DFT results

crystal  system  functional  remark  result
amorphous HfO2 with 6.7 OH per nm², then modified (added HCl: 0.8 per nm²)  recoil ejection of Cl from the surface, kick along the outward normal to the Cl atom, which has 1 Cl-Hf bond to the surface and lies 1.27 Å below the highest atom, 1.19 nm² cell at 0 K, one trajectory after a recoil of 6.928 eV  r²SCAN molecular dynamics  a learned potential made the glass  pull-back force on Cl at 8.7 fs 1.22 eV/Å; pull-back force on Cl at 17.7 fs 1.29 eV/Å; pull-back force on Cl at 26.7 fs 1.10 eV/Å; pull-back force on Cl at 35.7 fs 0.94 eV/Å; pull-back force on Cl at 46.2 fs 0.84 eV/Å; pull-back force on Cl at 56.7 fs 0.75 eV/Å
initially bare Mo(100), then modified (added Cl: 1.3 per nm²)  recoil ejection of Cl from the surface, kick along the outward normal to the Cl atom, which has 2 Cl-Mo bonds to the surface and is outermost, 0.79 nm² cell at 0 K, one trajectory after a recoil of 4.892 eV  r²SCAN molecular dynamics  the fragment may still share charge with the slab where its flight was stopped  pull-back force on Cl at 10.19 fs 2.02 eV/Å; pull-back force on Cl at 22.19 fs 1.94 eV/Å; pull-back force on Cl at 36.3 fs 1.45 eV/Å; pull-back force on Cl at 50.09 fs 1.04 eV/Å; pull-back force on Cl at 69.33 fs 0.59 eV/Å